{"formula": "α-cristobalite SiO2(101) surface with 4.9 single silanol groups per nm²", "case": "band of the Si-O stretch of OH bonded to Hf and Si (one mode per cell) at the reacting site after the step O-HfCl(OH)2* + H2O → O-Hf(OH)3* + HCl (earlier: HfCl4 binds at O-H and loses Cl as HCl, then H2O replaces the grafted group's Cl with OH, releasing HCl (twice)), 1.6 nm² surface cell", "xc": "r2SCAN+rVV10", "remark": "not checked against measurements; the product may have lower forms", "surface-normal component of the infrared intensity per cell [km/mol]": 31}